According to transition-state theory on rev-vdW-DF2//r2SCAN+rVV10, the reaction O-H* + GaMe3 → O-GaMe2* + CH4 (first ligand exchange) on hydroxylated α-Al2O3(0001) with 5.1 terminal and 5.1 bridging OH per nm² (1.37 nm² cell) (remark: r2SCAN+rVV10 missed its lab check on barriers) has a common logarithm of the rate coefficient in s⁻¹ for reaction from the adsorbed state at T = 300 °C of 7.2 and a common logarithm of the rate coefficient in s⁻¹ for reaction from the adsorbed state at T = 400 °C of 8.0. According to DFT (PBEsol), an α-In2Se3-type monolayer of Ga2SSe2 (Se-Ga-S-Ga-Se from the bottom) (in a form with sixfold metals and the middle anion centred (AbCaB), on the polar form's lattice) (remark: not checked against measurements) has a ΔE_tot w.r.t. the polar polymorph of 505.40 meV per 5-atom cell. At the rev-vdW-DF2 level, F in place of one Ni atom 5.2 Å below the ferromagnetic Ni(100) surface (remark: this method missed its lab check on pure metals) shows a substitution energy with F referenced to HF(g) − ½ H2(g) and Ni to ferromagnetic bulk Ni of 2.97 eV. At the r2SCAN+rVV10 level, a single O adatom on bare wurtzite ZnO(10-10) shows a d_min(adatom–O) at the lowest-energy adsorption site of 1.51 Å, a height above the topmost atom of the clean surface at the most stable adsorption site of 1.15 Å, a q_Bader at the most stable adsorption site of -0.58 e and a Hirshfeld spin moment (absolute value) of the adsorbed atom at its global-minimum adsorption site of 0.00 μ_B.